Q: What does DFT-PBEsol give for In₂GaSb₂Bi in Imm2, #44?
A: The a is 4.569 Å, the lattice constant b is 4.592 Å, the unit cell dimension c is 19.25 Å, the density ρ is 6.181 g cm⁻³ and the nearest-neighbor distance averaged over all atoms is 2.767 Å.

Task: estimate the r²SCAN+D3(BJ) result for Sn2SSe3 in P-3m1 (at 1.5 GPa).
Answer: harmonic average of the effective mass of holes over crystal directions 0.696 mₑ

Task: estimate the vdW-DF-C09 result for a sheet of ZrSnSSe3 (+2.4% uniaxial strain along a shortest lattice vector) (remark: doubtful).
Answer: work function Φ 6.02 eV

Q: What does MACE-MPA-0 (machine-learned potential) give for RbScTiO₄ in I4mm, #107?
A: The E_form is -2.80 eV/atom.

Q: What does DFT-PBEsol give for HgZnTe₂ in P-4m2, #115?
A: The E_form is -0.26 eV/atom.

Q: What does DFT-PBEsol give for MnFeNi₂ in I-4m2, #119 (biaxially strained by +2.4% in the (001) plane) (remark: not the ground state)?
A: The mean atomic volume is 11.4 Å³ per atom.

Task: estimate the PBE0+D3(BJ) result for InGa₃Sb₄ in R3m, #160.
Answer: theoretical energy gap 0.63 eV
Measurements on Ga0.75In0.25Sb (alloy, F-43m) find a band gap of 0.5 eV (polycrystal, 300 K, electrical and optical).

Task: estimate the DFT-PBEsol result for Na2PtGeO4 in P-3m1.
Answer: E_form -0.87 eV/atom

Q: What does LAK give for cubic Laves phase Be₂Cu (at 9 GPa)?
A: The DOS within ~0.2 eV of EF is 0.143 states/eV per atom.

Q: What does DFT-PBEsol give for PbMgSb₄O₁₂ in P-31m, #162?
A: The E_form is -1.63 eV/atom.

Task: estimate the DFT-PBE result for CaVPd in Pbcm, #57.
Answer: mean atomic volume 21.1 Å³ per atom

Task: estimate the DFT-PBE result for Cd₇S₅Se₂ in R3m, #160 (biaxially strained by -1.5% in the (0001) plane).
Answer: strain energy 3.520 meV/atom and ⟨σ∥⟩ (tension positive) -1.371 GPa

Q: What does DFT-PBEsol give for MgVAsO₆ in Cm, #8 (at 4.5 GPa)?
A: The theoretical energy gap is 2.00 eV.

Q: What does r²SCAN+rVV10 give for Ga4N3Sb in P3m1?
A: The mean atomic volume is 15.2 Å³ per atom.

Q: What does LAK give for AgCuPdAl in F-43m, #216?
A: The mean atomic volume is 15.2 Å³ per atom.

Task: estimate the DFT-PBEsol result for GaAlB₃N₅ in R3m, #160.
Answer: a 2.800 Å, unit cell dimension c 34.57 Å, density ρ 4.225 g cm⁻³, nearest-neighbor distance averaged over all atoms 1.624 Å, distance from gallium to the closest atom in its first coordination shell 1.829 Å and distance from Ga to its farthest first-shell neighbor 1.892 Å